Crystal; Case; Functional; Remark; Nearest-neighbour Ta–Si spacing (minimum) [Å]; net atomic charge of the Ta solute from Bader analysis [e]; Segregation-induced normal expansion of the grain boundary, relative to the undecorated boundary [Å]
Ta on the Ti sublattice at the (011) twin in C54 TiSi2; 3.53 solute atoms per nm², with a the shortest axis and c the longest; DFT-r2SCAN; the solute's site lies off the boundary plane; 2.52; 0.86; 0.03